Simulation summary

We ran GGA-PBEsol on Fe5B2Si (space group I4/mcm) (under 9 GPa pressure) and found that its volumetric strain is -3.814 %.

We ran GGA-PBEsol on Ba2CaSe2F2 (space group P-4m2) and found that its elastic constant C33 is 68.17 GPa, its elastic constant C44 is 19.20 GPa, its polycrystalline Poisson's ratio ν (Hill average) is 0.317, its isotropic aggregate VP is 3.883 km s⁻¹, its vt (polycrystal) is 2.009 km s⁻¹ and its ΘD (elastic) is 225.9 K.